| Formula | Symmetry | Case | Theory | Result |
|---|---|---|---|---|
| Cu3Au-type PtNi3 | - | iron substituting for nickel (Fe_Ni), 1 in 24 | r2SCAN meta-GGA | lattice constant a 3.627 Å; mean distance from the doped site to its 12 nearest neighbours 2.565 Å; change in volume per atom 0.323 % |
| NiAs-type AlP | P63/mmc, no. 194 | (11-20) facet, 5.4 Å film | DFT-LDA | surface energy 1.28 J/m2 |
| La3CdAlS7 | P63 | neutral S vacancy (site 1 of 3), 24-atom cell | HSE06 hybrid DFT | mean outward shift of the defect site's first shell of neighbours -0.346 Å; largest shift of a host atom 0.346 Å |
| Zn4SeS3 | Cm | - | Stillinger-Weber (force field) | shear modulus (Hill average) 30.09 GPa; Young's modulus (Hill average) 80.15 GPa; Poisson's ratio (Hill average) 0.332; longitudinal speed of sound in a polycrystal 5.231 km/s; transverse speed of sound in a polycrystal 2.624 km/s; elastic Debye temperature 318.9 K |